Computed values

1. ordered In₀.₅Ga₁.₅O₃ (P1̄, no. 2): HSE average volume per atom 11.4 Å³ per atom
2. NSTa₃W (P4mm, no. 99): r²SCAN+rVV10 average volume per atom 14.9 Å³ per atom
3. BeCoLa (P4/nmm, no. 129): r²SCAN shear modulus G 13 GPa, elastic modulus (E) 35 GPa
4. KNaS₃Sn (Pnma, no. 62): the study of doping limits (r²SCAN, against HSE06's band edges) E_pin(p-type) − E_VBM 0.95 eV, n-type doping limit below the CBM -0.37 eV, larger of the n-type and p-type doping limits 0.95 eV
5. Lu2Ge2O7 (P21): r²SCAN shear modulus G 88 GPa, elastic modulus (E) 223 GPa
6. Ag₂Al₄Ti₃ (P3̄m1, no. 164): r²SCAN total magnetic moment per atom 0.00 Bohr magnetons per atom
7. GeMg₃S₄Sc₂ (Cm, no. 8): HSEsol E_form -1.50 eV atom⁻¹
8. Se₉V₂ (C2/c, no. 15): HSE theoretical band-gap energy 1.63 eV
9. Ca23ZrW7PoO48 (P-1): r²SCANh average volume per atom 12.9 Å³ per atom
10. K3SbO (P-1), interstitial H: the study of a defect in DD-RSH-CAM (with r²SCAN+rVV10's lattice and size correction) E_f(H_i⁺) at the VBM (DD-RSH-CAM, relative to H₂ gas) -0.12 eV
11. O₄SrTa₂ (Pmmn, no. 59): r²SCAN total magnetic moment per atom 0.00 Bohr magnetons per atom
12. B₁₆ThY₇ (P6/mmm, no. 191): DFT-LDA E_form -0.60 eV atom⁻¹